At the DFT (PBEsol) level, HfO2 in the orthorhombic Pbcn structure with 6.25% Ba and 12.5% Ta substitution on the cation sublattice (zero stress, one Hf26Ta4Ba2O64 special quasirandom structure (SQS)) (remark: not checked against measurements) shows a relative energy (polar Pca2_1 phase = 0) of -10.2 meV per formula unit.
At the r2SCAN meta-GGA level, monoclinic (P21/c) HfO2 with Y on 6.25% of cation sites and H on 3.12% of anion sites (zero stress, one Hf30Y2O62H2 special quasirandom structure (SQS)) (remark: not checked against measurements) shows a relative energy (polar Pca2_1 phase = 0) of -53.5 meV per formula unit.
At the HSE06 on r²SCAN+rVV10 geometries level, antipolar orthorhombic (Pbca) HfO2 with Al on 6.25% of the cation sites and Mo on 3.12% of the cation sites (stress-free, one quasi-random Hf29Al2MoO64 cell) (remark: not checked against measurements) shows a relative energy (polar Pca2_1 phase = 0) of 7.5 meV per formula unit.
At the HSE06 on r²SCAN+rVV10 geometries level, charge-compensated Mg-doped Hf0.75Zr0.25O2, space group Pbcn (No. 60), 3.12% cation-site doping, 1.56% of O sites vacant (zero stress, one Hf23Zr8MgO63 special quasirandom structure (SQS)) (remark: not checked against measurements) shows a relative energy (polar Pca2_1 phase = 0) of 22.9 meV per formula unit.